Simulation summary

Nb<sub>5</sub>Pd<sub>4</sub>As<sub>4</sub>, (110) slab, about 7 Å thick, with Au for the outermost Pd | OFR2 | density of states within about 0.2 eV of the Fermi level: 0.650 states/eV per atom
RbCuFCl<sub>2</sub> (I4/mcm, no. 140), (100) facet, 7.3 Å film | r2SCAN meta-GGA (remark: doubtful: the k-mesh, or the interpolation on it, may be too coarse) | density of states within about 0.2 eV of the Fermi level: 0.215 states/eV per atom
NbTi<sub>5</sub>C<sub>6</sub> (C2/m, no. 12), (010) facet, 13.8 Å film | DFT (PBEsol) | density of states within about 0.2 eV of the Fermi level: 0.307 states/eV per atom
Ag<sub>2</sub>MoBr<sub>6</sub> (R-3, no. 148), two-dimensional crystal, 2 layers | optB86b-vdW+SOC | density of states within about 0.2 eV of the Fermi level: 0.574 states/eV per atom | largest spin moment on one atom: 1.816 μB | largest orbital moment on one atom, in size: 0.071 μB
Hf<sub>2</sub>CN (P4/nmm, no. 129), (100) facet, 4.8 Å film | r2SCAN meta-GGA | density of states within about 0.2 eV of the Fermi level: 0.477 states/eV per atom
Ba<sub>2</sub>PtNi (R3m, no. 160) | DFT-LDA | density of states within about 0.2 eV of the Fermi level: 0.878 states/eV per atom | mean Fermi velocity: 2.128 10⁵ m/s
AuCu<sub>4</sub> (I4/mmm, no. 139), (110) facet, 7.7 Å film | DFT-LDA | density of states within about 0.2 eV of the Fermi level: 0.302 states/eV per atom
Sc6RuP2 (P-62m), (10-10) surface, 6.2 Å film | MGGAC | density of states within about 0.2 eV of the Fermi level: 0.947 states/eV per atom
La<sub>2</sub>PdGa<sub>10</sub>, (101) slab, about 13 Å thick (on the ordered crystal's own axes), with In for the outermost Ga | r2SCAN meta-GGA | density of states within about 0.2 eV of the Fermi level: 0.310 states/eV per atom
YHfCu<sub>4</sub> (P4/mmm, no. 123), (110) facet, 9.4 Å film | r2SCAN+SOC | density of states within about 0.2 eV of the Fermi level: 0.596 states/eV per atom
BaAgGa<sub>3</sub> (I4mm, no. 107), (100) facet, 9.0 Å film | HSEsol (remark: doubtful) | density of states within about 0.2 eV of the Fermi level: 0.523 states/eV per atom
Ti<sub>4</sub>C<sub>3</sub>O (R-3m, no. 166), (11-20) facet, 7.6 Å film | HSE06 hybrid DFT | density of states within about 0.2 eV of the Fermi level: 0.203 states/eV per atom
Eu5Pd2 (C2/c), (001) surface, 11.4 Å film | DFT (PBEsol) | density of states within about 0.2 eV of the Fermi level: 1.992 states/eV per atom | spin polarisation near the Fermi level: 71.31 % | largest spin moment on one atom: 6.940 μB
Heusler ScPd<sub>2</sub>Al (Fm-3m, no. 225), (110) facet, 4.5 Å film | r2SCAN meta-GGA | density of states within about 0.2 eV of the Fermi level: 0.575 states/eV per atom
BaZnSn (P6<sub>3</sub>/mmc, no. 194) | DFT (PBEsol) | density of states within about 0.2 eV of the Fermi level: 0.277 states/eV per atom
CuAl<sub>5</sub> (P4/mmm, no. 123), (101) facet, 13.6 Å film | PBEsol+D3 (remark: doubtful) | density of states within about 0.2 eV of the Fermi level: 0.337 states/eV per atom